formula & symmetry & theory & average volume per atom [A^3/atom] \\
\hline
monoclinic Al$_{5}$Co$_{2}$Ir$_{2}$Ni & #8 & PBEsol & 12.3 \\
YAgAl & P-62m & PBEsol & 20.7 \\
La2GaAl4Si & Amm2 & r2SCAN & 21.6 \\
monoclinic La$_{4}$PdS$_{2}$Se & #10 & PBEsol & 25.8 \\